Computed values

crystal  case  method  remark  result
In-substituted SiGe (F-43m, 0.926% In occupancy on the Ge site, 2.2×10²⁰ cm⁻³)  atomically ordered alloy, neutral dopants on a regular lattice, r2SCAN cell of the dopant-free crystal, SOC off  TASK on r2SCAN geometries  not checked against measurements  E_V − E_F 0.141 eV; distance of the Fermi level below the bottom of the conduction band 1.194 eV
adlayer of NiCp on Ni-terminated δ-Ni2Si(100) (axes b < a < c)  surface cell area 1.57 nm²  rev-vdW-DF2  not checked against measurements  average formation energy per adsorbed species at 5.7 per square nanometre, referred to solid nickel and the gases CH4 and H2 5.80 eV
reaction Ti(CH3CH(CH3)O)4(g) + 4 SiHCl3(g) → TiSi2(s) + 2 SiCl4(g) + 4 CH3C(CH3)O(g) + 2 H2(g) + 4 HCl(g)  -  rev-vdW-DF2  this method missed its lab check, putting depositions too far uphill  electronic energy change of the reaction, ΔE 8.51 eV; thermodynamic driving force as ΔG of reaction at 200 °C, each gas at 1 bar 2.98 eV; thermodynamic driving force as ΔG of reaction at 300 °C, each gas at 1 bar 1.99 eV; thermodynamic driving force as ΔG of reaction at 400 °C, each gas at 1 bar 1.00 eV
OH-terminated a-SiO2 with 1.4 HF/nm² adsorbed (rearranged structure)  reaction HF(g) → HF(surface, split or whole), 1.45 nm² surface cell  RPA@PBEsol//r2SCAN+rVV10  not checked against measurements; a rebuilt layer, which a real surface needn't reach; one patch of a glass that a learned potential made  avg. reaction energy, zero to current coverage -0.92 eV
gaseous Fe(C2H4)(CO)3⁺  quartet, cation of: tricarbonyl(ethylene)iron  ωB97M-V//ωB97X-D3(BJ)  a ground state's spin is unsure  ΔE_elec (doublet − quartet) 0.28 eV
InGaZnO4 (amorphous)  In atom (bonded to 5 O; to 6 O without the defect; 3.30 Å from the defect) at interstitial H (charge -1; as H on metal; nearest metals In at 1.8 Å, In at 2.0 Å, Ga at 2.7 Å, Zn at 2.7 Å and Zn at 3.0 Å)  r2SCAN meta-GGA  not checked against measurements; a learned potential made the glass; usually not the lowest form at this charge; includes a lasting rearrangement of the glass; without the cell's charged background, about 0.2 eV higher per unit of positive charge; with the core hole its sign may differ  initial-state chemical shift of the In 1s binding energy from its mean in the defect-free film -0.15 eV; initial-state In 1s core-level shift (CLS) from the same atom's binding energy in the pristine structure 0.07 eV
Co(CH3NC(CH3)NCH2) adsorbed on Co/Si-terminated CoSi(100) precovered with 6.8 SiCl per nm²  surface cell area 1.17 nm²  rev-vdW-DF2  this method missed its lab check on clean surfaces; the layer has a lower arrangement that the search missed  energy of formation from Co(s), CH4(g), NH3(g) and H2(g) 4.22 eV
non-crystalline In–Ga–Zn oxide with [In]:[Ga]:[Zn] = 2:1:2  O atom (bonded to 4 In; 3.58 Å from the defect) at an O vacancy holding one H (charge -1; as H on metal; the missing O was bonded to 3 In; nearest metals In at 2.1 Å, In at 2.1 Å, In at 2.2 Å, Ga at 3.3 Å and In at 3.3 Å)  HSE06 on r2SCAN geometries  such values missed their lab check; a learned potential made the glass; metals trap two of the electrons, and in HSE06 such forms are almost never as stable as charge +1  C_Q(¹⁷O) -2.84 MHz
tetragonal (P42/nmc) Hf0.5Zr0.5O2 doped with Sn on 6.25% of the cation sites, plus uncompensated vacancies on 1.56% of the O sites  zero external stress, random alloy modelled by one Hf15Zr15Sn2O63 SQS  DFT-LDA  not checked against measurements  min(a_pc, b_pc, c_pc) 5.023 Å; b_pc (a_pc ≤ b_pc ≤ c_pc) 5.024 Å; longest edge of the pseudocubic cell 5.124 Å
an isolated pair of neutral P and K atoms  lowest electronic state found, relative to the separate atoms  scalar-relativistic MP2  not checked against measurements  pair interaction energy at an interatomic distance of 1.2 Å 34.90 eV; pair interaction energy at an interatomic distance of 1.3 Å 23.01 eV; pair interaction energy at an interatomic distance of 1.4 Å 15.47 eV; pair interaction energy at an interatomic distance of 1.5 Å 10.64 eV; pair interaction energy at an interatomic distance of 1.6 Å 7.492 eV; pair interaction energy at an interatomic distance of 1.8 Å 3.939 eV
non-crystalline In–Ga–Zn oxide with [In]:[Ga]:[Zn] = 10:1:1  In atom (bonded to 5 O; 2.59 Å from the defect) at interstitial H (charge -1; as a hydroxyl; nearest metals In at 2.6 Å, In at 2.6 Å, In at 2.6 Å, In at 2.7 Å and In at 3.4 Å)  r2SCAN meta-GGA  not checked against measurements; a learned potential made the glass; it may ionize in a larger cell; metals trap two of the electrons, and in HSE06 such forms are almost never as stable as charge +1; without the cell's charged background, about 0.2 eV higher per unit of positive charge; with the core hole its sign may differ  initial-state chemical shift of the In 1s binding energy from its mean in the defect-free film 0.02 eV; initial-state In 1s core-level shift (CLS) from the same atom's binding energy in the pristine structure 0.10 eV
amorphous SiOCN containing 11 atomic percent hydrogen (modeled as Si40O40N18C10H14)  reaction Si-O + H2 → Si-H + H-O of one molecule with one Si-O bond, scission of a representative 1.63 Å bond, with 3 O and 1 C around the attacked silicon and 2 Si subtending 160° at the leaving oxygen  transition-state theory on r2SCAN+rVV10  not checked against measurements; the glass is a bond-switching model; may be several orders of magnitude too high; no tunnelling or back reaction  common logarithm of the rate constant in s⁻¹ at T = 25 °C, given a molecule neighboring the bond -33.9; lg r at 25 °C (reaction frequency r per bond in s⁻¹, gas uptake equilibrated at 1 bar) -44.1